Calculated properties

Calculations on Pca2₁ ZrO2 with 3.12% Al on cation sites and 1.56% H on anion sites (zero stress, single Zr31AlO63H SQS, homogeneous polarization switching via the tetragonal phase) with DFT (LDA) (remark: not checked against measurements) yield a transition-state energy for polarization switching, relative to the initial polar state of 37.0 meV per formula unit, a reaction energy of polarization switching, E_final − E_initial, without dopant rearrangement of 14.6 meV per formula unit and a ½ΔP on switching, c-axis component of 54.3 μC/cm².

With r2SCAN+rVV10, we obtain for wurtzite Al0.75Sc0.25N carrying Be on the cation sublattice at 8.33% site occupancy and O on the anion sublattice at 8.33% site occupancy (zero external stress, single Al32Sc12Be4N44O4 SQS cell, lowest-lying free (unconstrained) switching path found, 48-f.u. cell) (remark: not checked against measurements) a transition-state energy for polarization switching, relative to the initial polar state of 65.6 meV per formula unit.

With HSE06 on r2SCAN+rVV10 geometries, we obtain for Ga/P co-substituted Pca2₁ Hf0.5Zr0.5O2 (Ga on 3.12% of cation sites, P on 3.12% of cation sites) (unstressed, a single quasi-random Hf15Zr15GaPO64 supercell, uniform P reversal in which polar and spacer layers trade places) (remark: not checked against measurements; may be too low, as this method's own top may lie elsewhere; another path to the same state is lower) a transition-state energy for polarization switching, relative to the initial polar state of 39.9 meV per formula unit.

Calculations on wurtzite-type AlN with magnesium substituted on 8.33% and titanium on 8.33% of the cation sites ((0001) film, -1% biaxial strain, one Al40Mg4Ti4N48 SQS, lowest-barrier unconstrained switching path found, 48 f.u.) with HSE06 on r2SCAN+rVV10 geometries (remark: not checked against measurements) yield a transition-state energy for polarization switching, relative to the initial polar state of 79.9 meV per formula unit.

With r2SCAN+rVV10, we obtain for wurtzite-type AlN with calcium substituted on 16.7% and zirconium on 16.7% of the cation sites ((0001) film, -1% biaxial strain, one Al32Ca8Zr8N48 SQS, lowest-barrier unconstrained switching path found, 48 f.u.) (remark: not checked against measurements) a transition-state energy for polarization switching, relative to the initial polar state of 26.3 meV per formula unit.

Calculations on Sc-substituted polar orthorhombic Hf0.25Zr0.75O2 with Sc on 6.25% of cation sites and 1.56% of the O sites vacant to compensate it (zero stress, one Zr23Hf7Sc2O63 SQS supercell, coherent switching, oxygen moving across the cation planes, Pbcm pathway) with DFT-r2SCAN (remark: not checked against measurements) yield a transition-state energy for polarization switching, relative to the initial polar state of 150.2 meV per formula unit, a reaction energy of polarization switching, E_final − E_initial, without dopant rearrangement of 1.7 meV per formula unit and a ½ΔP on switching, c-axis component of 67.6 μC/cm².

Calculations on wurtzite ZnO with Mn on 8.33% of the cation sites (stress-free, one quasi-random Zn44Mn4O48 cell, uniform polarization reversal through the layered hexagonal structure) with DFT-PBEsol (remark: not checked against measurements; a structure has almost no gap, so the k-mesh may be too coarse) yield a transition-state energy for polarization switching, relative to the initial polar state of 113.2 meV per formula unit and a reaction energy of polarization switching, E_final − E_initial, without dopant rearrangement of 0.0 meV per formula unit.

With DFT (LDA), we obtain for wurtzite AlN carrying Si on the cation sublattice at 2.08% site occupancy and C on the anion sublattice at 2.08% site occupancy (zero stress, single Al47SiCN47 SQS, homogeneous polarization switching via the nonpolar h-BN-like phase) (remark: not checked against measurements) a transition-state energy for polarization switching, relative to the initial polar state of 202.4 meV per formula unit, a reaction energy of polarization switching, E_final − E_initial, without dopant rearrangement of 0.0 meV per formula unit and a ½ΔP on switching, c-axis component of 136.9 μC/cm².

With DFT-PBEsol, we obtain for wurtzite-type AlN with zinc substituted on 16.7% and zirconium on 16.7% of the cation sites ((0001) film, -1% biaxial strain, one Al32Zn8Zr8N48 SQS, lowest-barrier unconstrained switching path found, 48 f.u.) (remark: not checked against measurements) a transition-state energy for polarization switching, relative to the initial polar state of 74.0 meV per formula unit.

With HSE06 on r2SCAN+rVV10 geometries, we obtain for polar orthorhombic (space group No. 29) HfO2 co-substituted with Al (12.5% of cation sites) and Si (6.25% of cation sites) plus compensating O-site vacancies (3.12% of O sites) (zero external stress, single Hf26Al4Si2O62 SQS cell, lowest-lying free (unconstrained) switching path found, 32-f.u. cell) (remark: not checked against measurements; the saddle is unconfirmed; may be too low) a transition-state energy for polarization switching, relative to the initial polar state of 30.2 meV per formula unit.

With r2SCAN+rVV10, we obtain for Ti-alloyed polar Pca2₁ HfO2 with Ti on 6.25% of cation sites ((001) film, +1% biaxial strain, one Hf30Ti2O64 SQS, lowest-barrier unconstrained switching path found, 32 f.u.) (remark: not checked against measurements; the path passes a structure below both polar states; the saddle is unconfirmed) a transition-state energy for polarization switching, relative to the initial polar state of 22.3 meV per formula unit.

With DFT-PBEsol, we obtain for wurtzite AlN with Ca on 16.7% of the cation sites and Si on 16.7% of the cation sites ((0001) film at +2% biaxial strain, one quasi-random Al32Ca8Si8N48 cell, uniform polarization reversal through the layered hexagonal structure) (remark: not checked against measurements) a transition-state energy for polarization switching, relative to the initial polar state of 319.1 meV per formula unit, a reaction energy of polarization switching, E_final − E_initial, without dopant rearrangement of -5.7 meV per formula unit and a ½ΔP on switching, c-axis component of 117.5 μC/cm².

Calculations on wurtzite-type AlN with magnesium substituted on 16.7% and tin on 16.7% of the cation sites (zero external stress, single Al32Mg8Sn8N48 SQS cell, lowest-lying free (unconstrained) switching path found, 48-f.u. cell) with DFT-PBEsol (remark: not checked against measurements) yield a transition-state energy for polarization switching, relative to the initial polar state of 71.0 meV per formula unit.

Calculations on wurtzite-type AlN with magnesium substituted on 8.33% and vanadium on 4.17% of the cation sites (zero stress, single Al42Mg4V2N48 SQS, homogeneous polarization switching via the nonpolar h-BN-like phase) with DFT-r2SCAN (remark: not checked against measurements) yield a transition-state energy for polarization switching, relative to the initial polar state of 185.6 meV per formula unit, a reaction energy of polarization switching, E_final − E_initial, without dopant rearrangement of 4.6 meV per formula unit and a ½ΔP on switching, c-axis component of 131.4 μC/cm².

With r2SCAN+rVV10, we obtain for Ti-alloyed polar Pca2₁ HfO2 with Ti on 12.5% of cation sites (film orientation (001), biaxial strain -2%, one Hf28Ti4O64 SQS, switching path: uniform, polar ↔ spacer layer swap) (remark: not checked against measurements) a transition-state energy for polarization switching, relative to the initial polar state of 93.1 meV per formula unit, a reaction energy of polarization switching, E_final − E_initial, without dopant rearrangement of 0.0 meV per formula unit and a ½ΔP on switching, c-axis component of 62.9 μC/cm².

With r2SCAN+rVV10, we obtain for Sr-substituted polar orthorhombic Hf0.5Zr0.5O2 with Sr on 3.12% of cation sites and 1.56% of the O sites vacant to compensate it ((111) film, 0% biaxial strain, one Zr16Hf15SrO63 SQS, lowest-barrier unconstrained switching path found, 32 f.u.) (remark: not checked against measurements) a transition-state energy for polarization switching, relative to the initial polar state of 47.3 meV per formula unit.

Calculations on o-ZrO2 (Pca2₁, polar) with 1.56% of O sites vacant and uncompensated ((001) film strained 0% biaxially, Zr32O63 model cell, uniform switching in which each polar layer turns spacer and each spacer turns polar) with DFT (LDA) (remark: not checked against measurements) yield a transition-state energy for polarization switching, relative to the initial polar state of 42.2 meV per formula unit, a reaction energy of polarization switching, E_final − E_initial, without dopant rearrangement of 6.0 meV per formula unit and a ½ΔP on switching, c-axis component of 57.3 μC/cm².

With DFT-PBEsol, we obtain for wurtzite-type AlN with strontium substituted on 12.5% and silicon on 12.5% of the cation sites (zero stress, single Al36Sr6Si6N48 SQS, homogeneous polarization switching via the nonpolar h-BN-like phase) (remark: not checked against measurements) a transition-state energy for polarization switching, relative to the initial polar state of 295.8 meV per formula unit, a reaction energy of polarization switching, E_final − E_initial, without dopant rearrangement of -11.1 meV per formula unit and a ½ΔP on switching, c-axis component of 127.4 μC/cm².

Calculations on wurtzite-type Al0.67Sc0.33N with zinc substituted on 8.33% and hafnium on 8.33% of the cation sites (zero external stress, single Al24Sc16Hf4Zn4N48 SQS cell, lowest-lying free (unconstrained) switching path found, 48-f.u. cell) with DFT (LDA) (remark: not checked against measurements) yield a transition-state energy for polarization switching, relative to the initial polar state of 9.5 meV per formula unit.

With r2SCAN+rVV10, we obtain for wurtzite-structure ZnO with 8.33% of its cation sites occupied by Be (ε = +2% (biaxial), (0001) film, Zn44Be4O48 SQS supercell, collective wurtzite-to-wurtzite inversion via the layered-hexagonal geometry) (remark: not checked against measurements) a transition-state energy for polarization switching, relative to the initial polar state of 162.5 meV per formula unit, a reaction energy of polarization switching, E_final − E_initial, without dopant rearrangement of 0.0 meV per formula unit and a ½ΔP on switching, c-axis component of 79.3 μC/cm².

With DFT-PBEsol, we obtain for wurtzite-type AlN with calcium substituted on 25% and germanium on 25% of the cation sites (zero stress, single Al24Ca12Ge12N48 SQS, homogeneous polarization switching via the nonpolar h-BN-like phase) (remark: not checked against measurements) a transition-state energy for polarization switching, relative to the initial polar state of 249.3 meV per formula unit, a reaction energy of polarization switching, E_final − E_initial, without dopant rearrangement of 7.7 meV per formula unit and a ½ΔP on switching, c-axis component of 118.3 μC/cm².

With DFT (LDA), we obtain for wurtzite GaN with Mg on 8.33% of the cation sites and Ti on 8.33% of the cation sites ((0001) film at 0% biaxial strain, one quasi-random Ga40Mg4Ti4N48 cell, lowest unconstrained path found for polarization reversal in 48 formula units) (remark: not checked against measurements) a transition-state energy for polarization switching, relative to the initial polar state of 103.3 meV per formula unit.

Calculations on Y/Ta co-substituted Pca2₁ HfO2 (Y on 6.25% of cation sites, Ta on 6.25% of cation sites) (biaxially strained (+2%) (001) film, single Hf28Y2Ta2O64 SQS, coherent polarization reversal, O-crossing path through Pbcm (cation planes traversed)) with DFT (LDA) (remark: not checked against measurements) yield a transition-state energy for polarization switching, relative to the initial polar state of 155.3 meV per formula unit, a reaction energy of polarization switching, E_final − E_initial, without dopant rearrangement of 0.0 meV per formula unit and a ½ΔP on switching, c-axis component of 68.8 μC/cm².

With DFT-r2SCAN, we obtain for Sr-substituted polar orthorhombic HfO2 with Sr on 6.25% of cation sites and 3.12% of the O sites vacant to compensate it ((001) layer under equibiaxial strain of -2%, one Hf30Sr2O62 special quasi-random cell, domain-wall-free polarization reversal through the tetragonal phase) (remark: not checked against measurements; the tetragonal structure is distorted) a transition-state energy for polarization switching, relative to the initial polar state of 78.5 meV per formula unit, a reaction energy of polarization switching, E_final − E_initial, without dopant rearrangement of 76.4 meV per formula unit and a ½ΔP on switching, c-axis component of 45.1 μC/cm².